Computed values

r²SCAN on r²SCAN+rVV10 geometries run on clean (-111)-oriented monoclinic HfO2 surface, reacted Si2H6 (split into SiH3 (on O) and SiH3 (on Hf)), 0.76 nm⁻² coverage (remark: other products may be lower) finished: change in the vacuum energy level from the adsorbate-free to the adsorbate-covered surface = -0.03 eV
PBEsol on r²SCAN+rVV10 geometries run on anatase TiO2 with 1 Ti replaced by Sn in a supercell of 8 formula units, (001)-oriented film under -2% biaxial strain, space group P-42m, axes of the ideal anatase cell with a ≤ b (remark: this method missed its lab check; its symmetry isn't settled) finished: optical dielectric constant ε_opt (E ∥ a) = 6.33, optical dielectric constant along the b axis = 6.33, ε^∞_cc = 5.81
r²SCAN on HSE06 geometries run on InGaZnO4 [P2/m], Li on Zn's site next to N on O's site, Ga and Zn ordered in rows, charge +3, spin 1/2, on the O site with 2 Ga and 2 Zn at a mean 1.99 Å, about C1 symmetry, nucleus: Ga with 5 O at 1.84 to 2.11 Å, 2.67 Å from the atom with the most spin (remark: the isotropic part lacks core polarization; in a test radical the isotropic part was over 25% off the all-electron value) finished: gallium-69 contact hyperfine constant = 64.3 MHz, axial hyperfine coupling constant b of ⁶⁹Ga (with A∥ = a + 2b) = 3.94 MHz
harmonic transition-state theory on optB88-vdW//rev-vdW-DF2 run on CH2NC(a) → CHNC(a) + H(a) on the Rh(111) facet (remark: the same calculation in rev-vdW-DF2 missed its lab check on barriers) finished: decadic logarithm of the forward rate coefficient in s⁻¹ at 200 °C = 4.3, decadic logarithm of the forward rate coefficient in s⁻¹ at 300 °C = 5.6, decadic logarithm of the forward rate coefficient in s⁻¹ at 400 °C = 6.6, log10 of the reverse reaction rate per site in s⁻¹ at unit coverages and 300 °C = 8.1
rev-vdW-DF2//r²SCAN+rVV10 run on H-terminated Si0.5Ge0.5(100)-(2×1) (one H per dimer atom), reaction Si-H* + SiH4 → Si-SiH3* + H2, in-plane cell area 1.22 nm² (remark: r2SCAN+rVV10 missed its lab check on barriers; one random arrangement of the alloy; other bonds change too) finished: activation energy from the adsorbed state = 2.07 eV, transition-state energy relative to the separated reactants = 1.86 eV
DD-PBE0 run on chlorine-on-oxygen substitutional defect in amorphous indium-gallium-zinc oxide (In:Ga:Zn molar ratio of 5:1:3) (remark: a learned potential made the glass; not checked against measurements; the sites that gave a value needn't be typical) finished: standard deviation across sites of the reaction energy ΔE for V_O (q = 0) + ½Cl2 → filled vacancy (q = +1) at E_F = E_CBM = 0.53 eV, standard deviation across sites of the reaction energy ΔE for V_O (q = +2) + ½Cl2 → filled vacancy (q = +1) at E_F = E_CBM = 0.88 eV
HSE06 + one-dimensional multiphonon theory run on 4H-silicon carbide, C self-interstitial, total magnetization (μB): 2 for q = 0, 1 for q = -1, metastable minimum for q = 0 (remark: from an extrapolated curve; other routes probably dominate; such values missed their lab check badly, and real capture can be far faster) finished: σ_p(T = 300 K) for direct multiphonon capture of a hole at a defect of charge -1 = 6.8e-21 cm², σ_p(T = 150 K) for direct multiphonon capture of a hole at a defect of charge -1 = 7.4e-21 cm², σ_p(T = 450 K) for direct multiphonon capture of a hole at a defect of charge -1 = 1.1e-20 cm², hole capture coefficient C_p at 300 K by direct multiphonon capture, initial charge state -1 = 6.2e-14 cm³/s, thermal activation energy of σ_p near 300 K, hole capture by the defect in charge state -1 = 0.02 eV
r²SCAN+rVV10 run on AlCl3 adsorbed on the β-Si3N4(0001) surface bearing 6.0 F and 6.0 NH groups per nm², adsorbed without dissociation, 0.67/nm² finished: energy cost of deforming the surface to its adsorbed geometry = 0.18 eV, distortion energy of the adsorbate, E_dist,ads = 0.21 eV, interaction energy between the deformed adsorbate and the deformed surface = -1.47 eV, nonlocal vdW term of the adsorption energy = -0.31 eV, ΔZPVE upon adsorption = 0.03 eV, maximum adsorbate vibrational wavenumber (harmonic approximation) = 587 1/cm
ωB97M-V//ωB97X-D3(BJ) run on electron-impact ion-pair formation from gas-phase RuF2(CO)4 giving RuF(CO)4⁺ and F⁻ (remark: not checked against measurements) finished: 0 K thermochemical threshold energy = 8.11 eV
HSE06 run on an O vacancy in a stack of amorphous HfO2 between TaN(001) electrodes with 4.8 more O per nm², 4.1 Å from the electrode's outer plane at interface 1, in the amorphous HfO2, at a site bonded to 3 Hf, 8.0×10¹³ per cm² (remark: one site in one model; includes a wider rearrangement of the stack; not checked against measurements) finished: defect formation energy at the electrode Fermi level, referenced to O2 molecules = 5.45 eV, oxygen scavenging energy of this site, with the O filling an existing N vacancy of the electrode (negative = favorable) = 3.91 eV, reaction energy for moving this site's oxygen atom to the nearer interface (negative = exothermic) = 2.25 eV
r2SCAN run on alpha-tungsten, S substitutional (remark: the same calculation in PBEsol missed its lab check) finished: lowest principal value of the force dipole tensor (positive when it dilates the crystal) = -2.3 eV, P_2, elastic dipole tensor eigenvalue with P_1 ≤ P_2 ≤ P_3 (positive for expansion) = -1.8 eV, highest principal component of the elastic dipole tensor, P_max (positive for expansion of the host) = -1.8 eV
rev-vdW-DF2 run on reaction Ru(dmpd)* + O* → Ru(CH3C(CH2)CC(CH2)CH3)* + OH* on Ru(10-11), dmpd: 2,4-dimethylpentadienyl (remark: this method missed its lab check) finished: energy barrier measured from the isolated adsorbed reactants = 1.63 eV